Computed values

compound  space group  case  method  remark  total energy minus that of the Cm configuration in which 100% of pairs are unlike [meV atom⁻¹]
Ag2CuAl  Cm, monoclinic  ordered, space group Cm, 50% unlike pairs  PBEsol  doubtful  16.52